Simulation summary

At the DFT-r2SCAN level, epsilon-NbN in P63/mmc shows an electric field gradient (EFG) V_zz at niobium nuclei of -3.82 ×10²¹ V/m², an asymmetry parameter of the electric field gradient at Nb of 0.00, an absolute value of the nuclear quadrupole coupling constant of niobium of 29.6 MHz and a frequency of the uppermost Nb NQR line of 4.93 MHz.

At the r²SCAN+rVV10 level, orthorhombic RuOF2 in #71 shows an electric field gradient (EFG) V_zz at ruthenium nuclei of -10.9 ×10²¹ V/m², an asymmetry parameter of the electric field gradient at Ru of 0.20, an absolute value of the nuclear quadrupole coupling constant of ruthenium of 122 MHz, a frequency of the uppermost Ru NQR line of 36.2 MHz, an electric field gradient (EFG) V_zz at oxygen nuclei of 2.93 ×10²¹ V/m² and an asymmetry parameter of the electric field gradient at O of 0.03.

At the DFT-r2SCAN level, orthorhombic Ti4Rh3Pd in #51 shows an electric field gradient (EFG) V_zz at palladium nuclei of 5.46 ×10²¹ V/m², an asymmetry parameter of the electric field gradient at Pd of 0.30, an absolute value of the nuclear quadrupole coupling constant of palladium of 87.1 MHz and a frequency of the uppermost Pd NQR line of 25.7 MHz.

At the DFT-r2SCAN level, Ag5Au4Al in P-1 shows an electric field gradient (EFG) V_zz at aluminum nuclei of 1.05 ×10²¹ V/m², an asymmetry parameter of the electric field gradient at Al of 0.54, an absolute value of the nuclear quadrupole coupling constant of aluminum of 3.73 MHz and a frequency of the uppermost Al NQR line of 1.06 MHz.

At the DFT-r2SCAN level, La2MgAlN in P4/mmm shows an electric field gradient (EFG) V_zz at nitrogen nuclei of 4.14 ×10²¹ V/m², an asymmetry parameter of the electric field gradient at N of 0.00, an absolute value of the nuclear quadrupole coupling constant of nitrogen of 2.05 MHz and a frequency of the uppermost N NQR line of 1.54 MHz.

At the DFT-r2SCAN level, trigonal CsV2TeO8 in #147 shows an electric field gradient (EFG) V_zz at cesium nuclei of 4.12 ×10²¹ V/m², an asymmetry parameter of the electric field gradient at Cs of 0.00, an absolute value of the nuclear quadrupole coupling constant of cesium of 0.341 MHz, a frequency of the uppermost Cs NQR line of 0.073 MHz, an electric field gradient (EFG) V_zz at vanadium nuclei of -1.33 ×10²¹ V/m² and an asymmetry parameter of the electric field gradient at V of 0.00.

At the DFT-r2SCAN level, tetragonal CuAu5Bi in #123 shows an electric field gradient (EFG) V_zz at copper nuclei of -0.37 ×10²¹ V/m², an asymmetry parameter of the electric field gradient at Cu of 0.00, an absolute value of the nuclear quadrupole coupling constant of copper of 1.98 MHz, a frequency of the uppermost Cu NQR line of 0.990 MHz, an electric field gradient (EFG) V_zz at bismuth nuclei of 9.21 ×10²¹ V/m² and an asymmetry parameter of the electric field gradient at Bi of 0.00.

At the DFT-r2SCAN level, NiRh2Pt in P4/mmm shows an electric field gradient (EFG) V_zz at nickel nuclei of -1.65 ×10²¹ V/m², an asymmetry parameter of the electric field gradient at Ni of 0.00, an absolute value of the nuclear quadrupole coupling constant of nickel of 6.46 MHz, a frequency of the uppermost Ni NQR line of 3.23 MHz, an electric field gradient (EFG) V_zz at rhodium nuclei of 1.03 ×10²¹ V/m² and an asymmetry parameter of the electric field gradient at Rh of 0.38.

At the DFT-r2SCAN level, TaNbW2B4 in Pmm2 shows an electric field gradient (EFG) V_zz at tantalum nuclei of 3.03 ×10²¹ V/m², an asymmetry parameter of the electric field gradient at Ta of 0.49, an absolute value of the nuclear quadrupole coupling constant of tantalum of 233 MHz, a frequency of the uppermost Ta NQR line of 48.6 MHz, an electric field gradient (EFG) V_zz at niobium nuclei of 1.00 ×10²¹ V/m² and an asymmetry parameter of the electric field gradient at Nb of 0.97.

According to r²SCAN+U, monoclinic Na3V(AsO4)(CO3) in #11 has an electric field gradient (EFG) V_zz at arsenic nuclei of -0.80 ×10²¹ V/m², an asymmetry parameter of the electric field gradient at As of 0.68, an absolute value of the nuclear quadrupole coupling constant of arsenic of 6.04 MHz and a frequency of the uppermost As NQR line of 3.24 MHz.

According to r²SCAN+rVV10, orthorhombic Ba2LaInS5 in #36 has an electric field gradient (EFG) V_zz at lanthanum nuclei of -4.67 ×10²¹ V/m², an asymmetry parameter of the electric field gradient at La of 0.84, an absolute value of the nuclear quadrupole coupling constant of lanthanum of 23.3 MHz, a frequency of the uppermost La NQR line of 4.61 MHz, an electric field gradient (EFG) V_zz at indium nuclei of 11.5 ×10²¹ V/m² and an asymmetry parameter of the electric field gradient at In of 0.74.

At the DFT-r2SCAN level, VCoRuRh in Pmmm shows an electric field gradient (EFG) V_zz at vanadium nuclei of 0.85 ×10²¹ V/m², an asymmetry parameter of the electric field gradient at V of 0.00, an absolute value of the nuclear quadrupole coupling constant of vanadium of 1.07 MHz, a frequency of the uppermost V NQR line of 0.230 MHz, an electric field gradient (EFG) V_zz at cobalt nuclei of -1.74 ×10²¹ V/m² and an asymmetry parameter of the electric field gradient at Co of 0.91.